Compound	System	Theory	Remark	Result
OH adsorbed on TiN(111), with a full layer of NH in the places of the next N	coverage 1.08 per nm², intact	vdW-DF2	an idealized termination; a bond of the surface opens	shortest O-Ti bond length between adsorbate and surface 1.85 Å
AlMe2(OiPr) adsorbed on bare anatase TiO2(101)	coverage 0.86 per nm², intact	r2SCAN+rVV10	-	shortest O-Ti bond length between adsorbate and surface 2.03 Å; shortest Al-O bond length between adsorbate and surface 1.86 Å; largest-magnitude change in Al-O bond length on adsorption (signed) 0.184 Å; largest-magnitude change in C-O bond length on adsorption (signed) 0.050 Å; largest-magnitude change in Al-C bond length on adsorption (signed) 0.042 Å